DFT results

bridged organosilica glass (SiCOH) with 25% CH2 and 75% O bridges (simulated as Si32C16O48H32), one NO molecule, at one supercell's bottleneck, with a closest O–H contact of 2.21 Å and its centre 1.82 Å from the nearest atom of the empty host
functional: transition-state theory on r2SCAN+rVV10
remark: not checked against measurements; the glass is a bond-switching model; the search can miss sites where the gas takes an electron or reacts; uncertain by an order of magnitude or more; a real film may be far more permeable
base-10 logarithm of the gas permeability of that cell in mol/(m·s·Pa) at 25 °C in the dilute limit: -16.2
base-10 logarithm of the gas permeability of that cell in mol/(m·s·Pa) at 200 °C in the dilute limit: -15.7
base-10 logarithm of the gas permeability of that cell in mol/(m·s·Pa) at 400 °C in the dilute limit: -15.3

Nb2O5 with an amorphous structure, one H2 molecule
functional: transition-state theory on rev-vdW-DF2 on r2SCAN+rVV10 geometries
remark: not checked against measurements; a learned potential made the glass; uncertain by an order of magnitude or more; a real film may be far more permeable
log10 of the permeability coefficient in mol/(m·s·Pa) at infinite dilution and 25 °C, median over 5 simulation cells: -27.9
log10 of the permeability coefficient in mol/(m·s·Pa) at infinite dilution and 200 °C, median over 5 simulation cells: -22.4
log10 of the permeability coefficient in mol/(m·s·Pa) at infinite dilution and 400 °C, median over 5 simulation cells: -19.7

organosilicate glass (SiCOH) with one methyl group to each Si (modelled as Si22C22O33H66), one Ne atom, at one cell's bottleneck, centred 1.87 Å from the nearest atom of the undisturbed glass, closest contact Ne to H 2.29 Å
functional: transition-state theory on r2SCAN+rVV10
remark: not checked against measurements; the glass is a bond-switching model; the gas only turns or shifts at the saddle; uncertain by an order of magnitude or more; a real film may be far more permeable
base-10 logarithm of the gas permeability of that cell in mol/(m·s·Pa) at 25 °C in the dilute limit: -13.8
base-10 logarithm of the gas permeability of that cell in mol/(m·s·Pa) at 200 °C in the dilute limit: -13.6
base-10 logarithm of the gas permeability of that cell in mol/(m·s·Pa) at 400 °C in the dilute limit: -13.5

amorphous SiOCN with 11% H (modelled as Si40O40N18C10H14), one H2O molecule
functional: transition-state theory on rev-vdW-DF2 on r2SCAN+rVV10 geometries
remark: not checked against measurements; the glass is a bond-switching model; may hold only below about 10^1 Pa; for the intact gas, which may also react with the glass; uncertain by an order of magnitude or more; a real film may be far more permeable; in some cells the top is approximate, as no saddle converged
log10 of the permeability coefficient in mol/(m·s·Pa) at infinite dilution and 25 °C, median over 5 simulation cells: -19.6

amorphous silicon oxycarbide with 9% C and no H (modelled as Si42C10O64), one H2 molecule, at one cell's bottleneck, in a ring of 12 Si, 1 C and 11 O atoms, centred 2.84 Å from the nearest atom of the undisturbed glass, closest contact H to O 2.49 Å
functional: transition-state theory on r2SCAN+rVV10
remark: not checked against measurements; the glass is a bond-switching model; uncertain by an order of magnitude or more; a real film may be far more permeable
base-10 logarithm of the gas permeability of that cell in mol/(m·s·Pa) at 25 °C in the dilute limit: -12.2
base-10 logarithm of the gas permeability of that cell in mol/(m·s·Pa) at 200 °C in the dilute limit: -12.2
base-10 logarithm of the gas permeability of that cell in mol/(m·s·Pa) at 400 °C in the dilute limit: -12.1
base-10 logarithm of the gas permeability of that cell in mol/(m·s·Pa) at 900 °C in the dilute limit: -11.9

amorphous organosilicate dielectric (SiCOH) averaging 0.33 methyl groups per silicon atom (simulated as Si30C10O55H30), one N2 molecule, at one supercell's bottleneck, with a closest N–H contact of 2.46 Å and its centre 1.83 Å from the nearest atom of the empty host
functional: transition-state theory on r2SCAN+rVV10
remark: not checked against measurements; the glass is a bond-switching model; uncertain by an order of magnitude or more; a real film may be far more permeable
base-10 logarithm of the gas permeability of that cell in mol/(m·s·Pa) at 25 °C in the dilute limit: -21.7
base-10 logarithm of the gas permeability of that cell in mol/(m·s·Pa) at 200 °C in the dilute limit: -19.1
base-10 logarithm of the gas permeability of that cell in mol/(m·s·Pa) at 400 °C in the dilute limit: -17.7

carbon-doped oxide (SiCOH) with two CH3 for every three Si (amorphous Si27C18O45H54 model), one Cl2 molecule, at one supercell's bottleneck, with a closest Cl–H contact of 2.40 Å and its centre 1.57 Å from the nearest atom of the empty host
functional: transition-state theory on r2SCAN+rVV10
remark: not checked against measurements; the glass is a bond-switching model; for the intact gas, which may also react with the glass; uncertain by an order of magnitude or more; a real film may be far more permeable
base-10 logarithm of the gas permeability of that cell in mol/(m·s·Pa) at 200 °C in the dilute limit: -18.5
base-10 logarithm of the gas permeability of that cell in mol/(m·s·Pa) at 400 °C in the dilute limit: -17.5

hydrogenated a-Si containing 10 atomic percent hydrogen (represented by H12Si108), one NH3 molecule, site: one cell's bottleneck, ring: 10 Si, center to nearest atom of undisturbed glass: 1.32 Å, shortest contact: H–H 1.62 Å
functional: transition-state theory on r2SCAN+rVV10
remark: not checked against measurements; a learned potential made the glass; for the intact gas, which may also react with the glass; a lower path may be missing; uncertain by an order of magnitude or more; a real film may be far more permeable
base-10 logarithm of the gas permeability of that cell in mol/(m·s·Pa) at 200 °C in the dilute limit: -52.3
base-10 logarithm of the gas permeability of that cell in mol/(m·s·Pa) at 400 °C in the dilute limit: -41.5

borosilicate glass with an atomic ratio B:Si = 4:15 (modeled as Si30B8O72), one H2 molecule
functional: transition-state theory on PBE0-D3(BJ) on r2SCAN+rVV10 geometries
remark: not checked against measurements; the glass is a bond-switching model; uncertain by an order of magnitude or more; a real film may be far more permeable; in some cells one of the path's saddles is unconfirmed, so the barrier may be too low
log10 of the permeability coefficient in mol/(m·s·Pa) at infinite dilution and 25 °C, median over 5 simulation cells: -20.1
log10 of the permeability coefficient in mol/(m·s·Pa) at infinite dilution and 200 °C, median over 5 simulation cells: -17.5
log10 of the permeability coefficient in mol/(m·s·Pa) at infinite dilution and 400 °C, median over 5 simulation cells: -16.1
log10 of the permeability coefficient in mol/(m·s·Pa) at infinite dilution and 900 °C, median over 5 simulation cells: -14.6

amorphous ZrO2, one Ar atom
functional: transition-state theory on r2SCAN on r2SCAN+rVV10 geometries
remark: not checked against measurements; a learned potential made the glass; uncertain by an order of magnitude or more; a real film may be far more permeable; in some cells a lower path may be missing, or what the saddle joins is unconfirmed, or the barrier is only a lower bound for its path
log10 of the permeability coefficient in mol/(m·s·Pa) at infinite dilution and 25 °C, median over 5 simulation cells: -109.6
log10 of the permeability coefficient in mol/(m·s·Pa) at infinite dilution and 200 °C, median over 5 simulation cells: -74.5
log10 of the permeability coefficient in mol/(m·s·Pa) at infinite dilution and 400 °C, median over 5 simulation cells: -56.6

hydrogenated amorphous carbon (a-C:H) with 36% H (modelled as C96H54), one CO molecule, at one cell's bottleneck, in a ring of 17 C atoms, centred 1.63 Å from the nearest atom of the undisturbed glass, closest contact O to H 2.03 Å
functional: transition-state theory on r2SCAN+rVV10
remark: not checked against measurements; the glass is a bond-switching model; for the intact gas, which may also react with the glass; uncertain by an order of magnitude or more; a real film may be far more permeable
base-10 logarithm of the gas permeability of that cell in mol/(m·s·Pa) at 25 °C in the dilute limit: -45.4
base-10 logarithm of the gas permeability of that cell in mol/(m·s·Pa) at 200 °C in the dilute limit: -34.5
base-10 logarithm of the gas permeability of that cell in mol/(m·s·Pa) at 400 °C in the dilute limit: -28.9

hydrogenated amorphous silicon carbonitride (SiCN:H) with 39% H (modelled as Si36N22C28H54), one CO molecule, at one cell's bottleneck, centred 1.87 Å from the nearest atom of the undisturbed glass, closest contact C to H 2.17 Å
functional: transition-state theory on r2SCAN+rVV10
remark: not checked against measurements; the glass is a bond-switching model; for the intact gas, which may also react with the glass; the gas only turns or shifts at the saddle; uncertain by an order of magnitude or more; a real film may be far more permeable
base-10 logarithm of the gas permeability of that cell in mol/(m·s·Pa) at 25 °C in the dilute limit: -22.2
base-10 logarithm of the gas permeability of that cell in mol/(m·s·Pa) at 200 °C in the dilute limit: -19.5
base-10 logarithm of the gas permeability of that cell in mol/(m·s·Pa) at 400 °C in the dilute limit: -18.1